Computed values

We ran r2SCAN+rVV10 + harmonic transition-state theory on rescaled r2SCAN geometries and vibrations on P_i diffusion in vanadium disilicide in P6_222 (on the way P takes a site of Si and pushes that atom out, in the fastest direction, along [001]) (remark: not checked against measurements; one saddle of the network is mostly a move of host atoms, with an assumed prefactor; a lower path may have been missed; most of the impurity would be trapped at vacancies, so a measured diffusivity would be lower) and found that its log10 of the diffusion coefficient in m²/s at 100 °C is -25.7, its log10 of the diffusion coefficient in m²/s at 400 °C is -16.8, its log10 of the diffusion coefficient in m²/s at 800 °C is -12.8, its activation energy for diffusion from the Arrhenius slope at 400 °C is 1.46 eV and its log₁₀[D₀/(m² s⁻¹)] at 400 °C is -5.9.

When an O atom (neighbours Ga at 1.83 Å (which has 4 O), Ga at 1.88 Å (4 O), In at 2.12 Å (5 O)) in amorphous In-Ga-Zn oxide (In:Ga:Zn = 2:3:1) (defect-free, quenched sample 7) is calculated with DFT (r2SCAN) (remark: not checked against measurements; a learned potential made the glass), the initial-state O 1s core-level binding energy shift relative to the O average in the defect-free film is 0.10 eV.

When the band of the bend of CH bonded to two C and Hf (mixed with the C-C stretch of CH bonded to two C and Hf; the 3rd highest in wavenumber of 6 such; 6 modes per cell) at the reacting site after the step Si-H* + Hf(MeCp)2Me(OMe) → Si-Hf(MeCp)2(OMe)* + CH4 on Si(100)-(2×1), with one H on each dimer atom (1.2 nm² cell) is calculated with r2SCAN+rVV10 (remark: the product may have lower forms), the min. harmonic freq. in the band is 1038 cm-1, the harmonic frequency ω of the band's highest-frequency mode is 1099 cm-1, the harmonic wavenumber ν̃ probed by a surface-normal electric field is 1057 cm-1 and the IR frequency in the harmonic approximation, with the E-field along the surface is 1068 cm-1.

We ran HISS on Mn on Zr's site in monoclinic ZrO2 in P21/c (net spin 4 μB at charge -1 and 5 μB at charge -2) (remark: such barriers missed their lab check, and real ones can be far lower) and found that its classical barrier for electron capture at charge state -1 (configuration-coordinate diagram) is 0.23 eV and its non-radiative electron-capture barrier by Marcus theory, starting from charge state -1 is 0.27 eV.

When interstitial H near the interface of Al2O3 on In-terminated InAs(001) (4.5 Å into the amorphous Al2O3 from interface 2, the lower cation-terminated (001) face of InAs against Al2O3, bonded to 1 O at charge +1, bonded to 2 Al at charge -1, Fermi level at the VBM of InAs, against H2 molecules) is calculated with HISS (remark: one site in one model; includes a wider rearrangement of the stack; not converged with the cell's size; not checked against measurements), the defect formation energy in charge state +1 is -1.69 eV.

We ran PBEsol at r2SCAN's lattice on the C_O–La_Hf center in baddeleyite-type hafnium oxide (charge +3, at a 3-fold site of O, C1 symmetry, local vibrational mode: the highest of 3, mainly a stretch of O-C) (remark: its lab check passed, but had no case like this) and found that its harmonic wavenumber is 1301 cm-1.

When the Cr_Si defect in zincblende SiGe in F-43m (an ordered alloy, charge 0, spin 1, about Td symmetry, nucleus: Si with 4 Ge at 2.40 Å, 5.53 Å from the atom with the most spin, mean of 6 alike) is calculated with hybrid DFT (HSE06) (remark: may be spin-contaminated; the isotropic part lacks core polarization), the weakest principal silicon-29 hyperfine coupling is -0.05 MHz, the middle principal silicon-29 HFC value by magnitude is -0.12 MHz and the ²⁹Si HF tensor principal value A_ii (largest in magnitude) is -0.54 MHz.

When an ordered monolayer of the carboxylic acid C9H18O2 (R-COOH → RCOO* + H*, R = octyl, H* on a surface anion) on bare rutile SnO2(110) (2.33 molecules per nm², 1 per cell) is calculated with rev-vdW-DF2 (remark: this kind of calculation missed its lab check; sensitive to the slab's thickness; such changes were mostly too negative), the ΔWF upon coating (vacuum-level offset, band bending not included) is -1.94 eV.

When a Mo vacancy near the amorphous SiO2/monolayer MoS2 interface (3.1 Å into the monolayer MoS2 from interface 2, at a site bonded to 6 S, Fermi level at the VBM of monolayer MoS2, against bcc Mo) is calculated with r2SCAN+rVV10 (remark: one site in one model; not checked against measurements), the defect formation energy in charge state -2 is 9.46 eV.

When the surface dissociation step CH3O* + * → HCHO* + H* on Al/Ru-terminated RuAl(110) is calculated with r2SCAN+rVV10//rev-vdW-DF2 (remark: not checked against measurements; the slab's lower magnetic state isn't used), the reaction energy for separately adsorbed reactants and products is -0.39 eV.

When the reaction O-SiMe2Cl* + H2O → O-SiMe2(OH)* + HCl (co-reactant's ligand exchange; following O-H* + SiMe2Cl2 → O-SiMe2Cl* + HCl; the grafted Si is bonded to one O of the surface) on hydroxylated α-cristobalite SiO2(101) (single silanols, 4.9 OH/nm²) (1.63 nm² cell) is calculated with rev-vdW-DF2//r2SCAN+rVV10 (remark: r2SCAN+rVV10 missed its lab check on barriers; a higher saddle may lie on the way), the forward barrier from the adsorbed state is 1.02 eV, the transition state energy E_TS referenced to the non-interacting reactants is 0.31 eV and the reverse barrier from the adsorbed products is 0.94 eV.

When In-As bond breaking by HF(aq) in InAs modeled as an In(OH)2(H2O)-AsH2 cluster (4 further explicit waters, etchant at 1 mol/L, a path on which the metal first binds the new group) is calculated with LC-ωPBE-D3(BJ)/SMD//B3LYP-D4 (remark: this method missed its lab check; no saddle was found, so a constrained structure stands in for it; includes the metal's uptake of water; the metal may hold too few waters), the ΔG‡(TS1) vs. separated reactants (In–F formation, 25 °C) is 15.4 kJ mol⁻¹.